[r2SCAN] α-gallium mononitride, defect pair of the N self-interstitial and substitutional P on the N site, charge 0, Cs symmetry, local vibrational mode: the highest of 4, shared by the defect's N and P: ν_harm(¹⁵N) − ν_harm(¹⁴N) for isotopic substitution of the defect N = -22.6 cm⁻¹